Calculations on the reaction O(surface) + 2 HF(g) → 2 F(surface) + H2O(g) on rearranged, fluorinated (-111) surface of monoclinic HfO2 with fluorine on it, after exchange of 2.3 oxygen atoms per square nanometer for 2 F each (periodic surface cell, 1.31 nm² in area) with RPBE//r²SCAN+rVV10 (remark: not checked against measurements; a rebuilt layer, which a real surface needn't reach) yield a mean ΔE_rxn from zero up to this coverage of -1.13 eV and a mean reaction energy between 1.5 nm⁻² and this coverage of -0.96 eV.
Calculations on an O atom (bonded to 3 In; 3.19 Å from the defect) at interstitial H (charge -1; as a hydroxyl; nearest metals In at 2.7 Å, In at 2.8 Å, In at 2.8 Å, Ga at 2.8 Å and Ga at 2.9 Å) in reduced-density amorphous InGaZnO4 (ρ = 4.75 g cm⁻³) with LAK on r²SCAN geometries (remark: such values missed their lab check; a learned potential made the glass; it may ionize in a larger cell; metals trap two of the electrons, and in HSE06 such forms are almost never as stable as charge +1; includes a lasting rearrangement of the glass) yield a C_Q(¹⁷O) of 4.89 MHz.
With r²SCAN + T-matrix and Boltzmann transport, we obtain for the point defect H_i in monoclinic gallia (direction-averaged, q = +1, n_def = 1e20 cm⁻³, carrier-phonon scattering not included) (remark: this method missed its lab check on dopants that give free carriers; the defect's scattering is probably a little low) a κ_lat at 300 K with boundary scattering (L = 20 nm) of 5.73 W m-1 K-1, a κ_lat at 300 K with boundary scattering (L = 100 nm) of 9.40 W m-1 K-1 and a κ_lat at 300 K with boundary scattering (L = 1000 nm) of 14.4 W m-1 K-1.
Calculations on the reaction Al(N(CH3)3)* → Al* + N(CH3)3* on Mo(110) with rev-vdW-DF2 (remark: this method missed its lab check) yield an E_a from the adsorbed reactant of 0.94 eV.
With r²SCAN+rVV10, we obtain for the reaction HfCp(NMe2)3 → Hf(C5H5)(NMe2)2* + NMe2* (HfCp(NMe2)3 = (cyclopentadienyl)tris(dimethylamido)hafnium) at a full inhibitor layer of CF3COOH (bound by CF3COOH → C2O2F3* + ½ H2; 6.3 per nm²), less one molecule per cell, on clean (0001) surface of ruthenium (1.57 nm² of surface per supercell) (remark: an unconfirmed saddle; the inhibitors move aside, over an unknown barrier) a reacting Hf···N separation at the transition state of 3.12 angstrom and a reacting N···Ru separation at the transition state of 3.84 angstrom.
With rev-vdW-DF2, we obtain for splitting of chemisorbed SiH2N(CH3)2 into adsorbed SiHN(CH3)2 and a hydrogen adatom on Si-terminated NiSi2(111) (remark: this method missed its lab check) an E_a from the adsorbed reactant of 0.63 eV.
Calculations on the point defect Fe_i in α-aluminium oxide in R-3c with DD-RSH-CAM (remark: a lower state may be missing; less sure for a partly filled d or f shell; the host's gap may be too wide; this method missed its lab check) yield a double acceptor level (2-/-) above E_v of 9.05 eV and a double acceptor level (2-/-) below E_c of 0.93 eV.
With ωB97M-V//ωB97X-D3(BJ), we obtain for the gas-phase dissociation Ti(NMe2)2(OH)⁻ → Ti(NMe2)(OH)⁻ + NMe2 (remark: not checked against measurements; a ground state's spin is unsure; spin-contaminated) a 0 K dissociation energy of 3.09 eV.
Calculations on the reaction SiH3Cl(g) → SiH3* + Cl* (dissociative adsorption; SiH3 goes to the Si rest atom and Cl to the Si adatom) at an adatom and the nearest rest atom (bare Si and bare Si) on clean Si(111)-2×2 with adatoms (simulation box cross-sectional area: 1.54 nm2) with r²SCAN+rVV10 yield a change in outward dipole moment per cell from the initial surface to the transition state of -0.11 e Å, a Hirshfeld charge on the reacting Cl atom in the transition state of -0.13 e and a change in the cell's outward dipole (with the products adsorbed, from the surface before the step) of -0.06 e Å.
Calculations on the fcc Cu(001) / bcc W(001) junction (stacking from bottom to top, 8:5 coincidence cell, strain ≤ 0.5%, close-packed rows rotated by 18° from one crystal to the next) with GGA-PBEsol (remark: the same calculation in r2SCAN missed its lab check; an idealized interface) yield a work of adhesion between the lower Cu and the upper W of 3.82 J/m^2.
Calculations on L21 Rh2CuSn with PBEsol + Boltzmann transport with electron-phonon scattering (remark: the same calculation in r2SCAN missed its lab check) yield a phonon-limited electrical resistivity at 295 K of 4.76 uOhm cm and an electron mean free path at 295 K, ρλ/ρ_ph of 28.3 nm.
With RPBE//r²SCAN+rVV10, we obtain for the reaction Si3H8(g) → Si2H5* + SiH3* (dissociative adsorption) at the two atoms of one dimer (bare Ge and bare Ge) on Ge(001)-(2×1):H surface, apart from the reacting sites (slab model with a 2.56 nm² lateral cell) (remark: not checked against measurements; one fragment hasn't reached its own site; other bonds change too) a ΔE_rxn from the separated reactants to the product of 0.82 eV.